trigonal CoNi3TaGe (P3m1, #156); GGA-PBEsol; mass density: 11.31 g cm⁻³; mean nearest-neighbour (NN) spacing: 2.401 Å; unit-cell parameter a: 4.027 Å; lattice parameter c: 5.110 Å; mean distance between the tantalum site and the 11 closest atoms: 2.616 Å
tetragonal ordered In0.75Ga0.25As (I4/mmm, #139), biaxially strained by -0.8% in the (001) plane; PET-OMat-S (machine-learned potential); volume per atom: 23 Å^3/atom
purple plague (gold dialuminide), biaxially strained by +1% in the (111) plane; LDA; electronic DOS in a window of about ±0.2 eV centered on the Fermi energy: 0.305 states/eV per atom; average Fermi velocity: 10.72 10⁵ m/s; energy difference ΔE with respect to the unstrained lattice: 1.753 meV per atom; average in-plane normal stress (+ tensile, − compressive): 1.819 GPa
NaH6PO6 (P212121), at 7.5 GPa; r²SCAN (remark: without LO-TO splitting); highest Γ-point phonon frequency: 3718 cm-1
cubic YAuCu4 (F-43m, #216); MACE-MPA-0 (machine-learned potential) (remark: without LO-TO splitting); highest Γ-point phonon frequency: 238 cm-1
rhombohedral ZnMoO3 (R3c, #161); mTASK; calculated electronic band gap: 0.0 eV
cubic V6AlSn (Pm-3, #200); PBEsol+DMFT; highest long-lived on-site d-electron moment in the paramagnetic (PM) phase: 0.439 μB; max. instantaneous d moment: 1.947 μB; mass enhancement m*/m: 1.430
MgCd5Se3Te3 (Pm); SCAN; average electron effective mass: 0.10 m_e
orthorhombic VIrRhCo (Pmmm, #47); LDA; ΔH_f: -0.4 eV/atom
trigonal Hf2LiNi3Al2 (P3m1, #156); MACE-MPA-0 (machine-learned potential); lowest zone-center optical phonon frequency (negative if imaginary): 80.27 cm-1
RaMgPH (P3m1); r²SCAN+SOC; calculated lowest direct band-gap energy E_dir: 2.589 eV
rhombohedral Cs2LuScTe4 (R-3m, #166); GGA-PBEsol; Voigt–Reuss–Hill shear modulus: 18.51 GPa; Young's modulus E in the Hill approximation: 46.39 GPa; elastic constant C11: 54.17 GPa; elastic constant C12: 15.50 GPa; elastic constant C13: 20.31 GPa
monoclinic TiGeO4 (C2/m, #12); r²SCAN; calculated electronic band gap: 3.2 eV
tetragonal UGeSe (I4/mmm, #139); GGA-PBEsol; electronic DOS in a window of about ±0.2 eV centered on the Fermi energy: 1.745 states/eV per atom; spin polarization around the Fermi energy: 71.58 %; largest local magnetic moment (spin contribution): 1.623 μB [expt.: ordered moment = 0.3 μB (UGeTe type, for U)]
orthorhombic ordered AgCl0.5I0.25Br0.25 (Aem2, #39); HSE06; ΔH_f: -0.6 eV/atom
tetragonal FePt4AgGa2 (P4/mmm, #123); r²SCAN (remark: not the ground state); electronic DOS in a window of about ±0.2 eV centered on the Fermi energy: 0.369 states/eV per atom; spin polarization around the Fermi energy: -39.53 %; largest local magnetic moment (spin contribution): 3.283 μB
monoclinic TlCuTiSe3 (P21/m, #11), using the TlCuTiTe3 cell parameters; HSE06; mean nearest-neighbour (NN) spacing: 2.608 Å; Se-site bond distance averaged over the first neighbor shell: 2.594 Å
rutile iridium(IV) oxide; HSE06; electronic DOS in a window of about ±0.2 eV centered on the Fermi energy: 0.377 states/eV per atom
triclinic C6F8O4 (P-1, #2), pressure: 4.5 GPa; HSE06+D3(BJ); calculated electronic band gap: 4.4 eV
tetragonal Mg2PdAl (P4/mmm, #123), -1.2% [100] uniaxial strain; EAM (force field); energy difference ΔE with respect to the unstrained lattice: 0.041 meV per atom; σ_uniaxial (tensile > 0): -0.058 GPa
rhombohedral RbRhS2 (R3m, #160), using the CsRhS2 cell parameters; r²SCAN; mean nearest-neighbour (NN) spacing: 2.664 Å; mean distance between the rubidium site and the 16 closest atoms: 3.697 Å
tetragonal CdHfRh4Zn2 (P4/mmm, #123); optB86b-vdW; calculated electronic band gap: 0.0 eV
orthorhombic TiGe (Cmmm, #65); HSE06; electronic DOS in a window of about ±0.2 eV centered on the Fermi energy: 0.325 states/eV per atom; average Fermi velocity: 4.859 10⁵ m/s
CdRhCl6 (R-3); rSCAN; electronic DOS in a window of about ±0.2 eV centered on the Fermi energy: 0.755 states/eV per atom